1. BaYBO₄ [P2₁/m]: r2SCAN formation energy from the elements -3.3 eV/atom
2. RbCrVS₃ [P2₁/m]: r2SCAN average spin moment per Cr atom including induced moments 3.26 μB, average spin moment per V atom including induced moments 1.57 μB
3. ScB4 [P4/mbm]: r2SCAN spectral position of the reflectivity minimum 400 nm, reflectivity at the dip 31 %
4. ErCuGe [P6₃mc]: r2SCAN absorption cross section per unit volume of a small sphere in water from 400 to 700 nm 15 μm²/μm³, absorption cross section per unit volume of a small sphere in water from 700 to 1350 nm 2.0 μm²/μm³
5. BaCu₃Zn₉ [C2/m]: r2SCAN interband part of Im ε(ω) at a photon energy of 0.5 eV 126, interband part of Im ε(ω) at a photon energy of 0.75 eV 80, interband part of Im ε(ω) at a photon energy of 1 eV 47, interband part of Im ε(ω) at a photon energy of 1.25 eV 35, interband part of Im ε(ω) at a photon energy of 1.5 eV 28, interband part of Im ε(ω) at a photon energy of 2 eV 21
6. YbRhIn5 [P4/mmm]: r2SCAN L* 83, redness (a*) 1, CIELAB yellow-blue coordinate b* 0.00, C* value in CIELAB color space 1
7. La₂Pd₂O₅ [P4₂/m]: HSE06 computed smallest valence-to-conduction band separation at the same k-point 2.97 eV, computed energy gap including spin-orbit interaction 2.85 eV
8. Pa₂RhC₂ [I4/mmm]: r2SCAN Pa 6d electron count per atom (filled states) 2.7, Pa 5f electron count per atom (filled states) 1.5, protactinium 5f band centre (filled states only, Fermi level at zero) -1.99 eV, Rh 4d electron count per atom (filled states) 8.1, rhodium 4d band centre (filled states only, Fermi level at zero) -2.93 eV, C 2p electron count per atom (filled states) 2.9
9. Ba2Zn5Si [Cmcm]: r2SCAN spectral position of the reflectivity minimum 440 nm, reflectivity at the dip 48 %
10. CaIrAl₄Si₂ [P4/mmm]: r2SCAN shear modulus G 58.9 GPa, tensile modulus 148 GPa, transverse contraction ratio 0.26, density ρ 4.59 g/cm3, bulk modulus 102 GPa, A_U 0.03
11. Y₄InSn₃ [Pmm2]: r2SCAN stiffness coefficient c11 118 GPa, stiffness coefficient c12 61.5 GPa, stiffness coefficient c13 24.0 GPa, stiffness coefficient c22 111 GPa, stiffness coefficient c23 31.8 GPa, stiffness coefficient c33 151 GPa
12. In2UBr2Cl4 [C2/m]: r2SCAN+U electron effective mass m_n* (density of states) 16 m_e, CB effective density of states at 300 K 1.6e+21 per cm³, energy difference from the first conduction band to the next with the same spin 0.00 eV, energy separation to the opposite-spin conduction band minimum 0.93 eV, hole eff. mass 5.3 m_e, hole DOS effective mass 5.3 m_e